Simulation summary

At the r2SCAN meta-GGA level, Fe2CrO4 (No. 15) (in the Mn2CrO4 lattice) shows a net magnetization of 0.4 μB/atom. In the lab, unstrained Fe2CrO4 (spinel, Fd-3m) shows a saturation moment per atom of 0.292 μB (10 K).
According to DFT (PBEsol), VMoO5 (No. 38) has a net magnetization of 0.1 μB/atom.